Formula  Space group  System  Theory  Result
FeTa2O6  C2/m  (010) surface, 3.8 Å film  HSE  theoretical Eg 2.41 eV
SnPt2Ca2  #71  -  r²SCAN  cell parameter a 4.450 angstrom; cell parameter along the b axis 5.738 angstrom; lattice parameter c 8.845 angstrom; theoretical density 8.661 g cm⁻³; mean distance to the closest neighbouring atom 2.842 angstrom; minimum interatomic distance 2.686 angstrom
InAgCa2  #225  neutral Ag_In defect, 32-atom supercell, referenced to the pure elements  GGA-PBEsol  formation enthalpy 0.32 eV
AlAgO2  #194  Ru_Al defect, 1 out of 8  r²SCAN  cell parameter a 2.910 angstrom; lattice parameter c 12.28 angstrom; mean dopant-site bond length (CN = 6) 2.033 angstrom; relative change in volume per atom 2.291 %
D024 Pd3Ti  -  -  HSE  electronic density of states near the Fermi level (within about 0.4 eV) 0.265 states/eV per atom
AgCuCo6  #25  -  r²SCAN  average nearest-neighbor distance around Cu (CN = 12) 2.523 angstrom
V2NiO6  #38  -  SevenNet-0 (machine-learned potential)  lowest zone-center optical phonon frequency (negative if imaginary) 61.94 cm⁻¹
Zr2Sn  P63/mmc  Mo substituting for Zr (11-fold site), 1 in 24  SevenNet-l3i5 (machine-learned potential)  energy of substitution 1.32 eV